| compound | space group | method | remark | ΔEf [eV per atom] |
|---|---|---|---|---|
| SrWF6 | R-3m | DFT-r2SCAN | - | -3.06 |
| La2Au6Al | P-3m1 | DFT-r2SCAN | - | -0.75 |
| Ge6S2SeTe3 | Pmmm | PET-OMAD-S (machine-learned potential) | - | -0.10 |
| monoclinic In₃S₄ | No. 12 | MACE-MPA-0 (machine-learned potential) | - | -0.49 |
| orthorhombic Br₃F | No. 36 | rev-vdW-DF2 | - | -0.55 |
| hexagonal Lu₃O | No. 182 | DFT-r2SCAN | - | -1.49 |
| trigonal NaAg₂LaP₂ | No. 164 | DFT-HSE06 | doubtful: it includes the strain energy of another functional's geometry | -0.74 |
| rhombohedral ScGaB₂O₆ | No. 148 | SevenNet-0 (machine-learned potential) | - | -2.61 |
| Ge3SnSe2Te2 | P4/mmm | AM05 | doubtful: it includes the strain energy of another functional's geometry | -0.17 |
| tetragonal MnRh₂Sb | - | optB88-vdW | - | -0.23 |
| monoclinic Ag₂CuSiSTe₃ | No. 8 | PET-MAD-S 1.6 (machine-learned potential) | - | -0.18 |
| triclinic BeZn₃Cd₆S₂Te₈ | No. 1 | DFT-HSE06 | - | -0.61 |
| cubic Li₂CdSi | No. 216 | RPA@r2SCAN | - | -0.21 |
| hexagonal Hf₄N₂AsS | No. 187 | MACE-MPA-0 (machine-learned potential) | - | -1.40 |
| tetragonal Pd₂CuGa | No. 123 | DFT-PBEsol | - | -0.50 |
| tetragonal Au₄Cu₄Ge | No. 139 | DFT-PBEsol | - | 0.02 |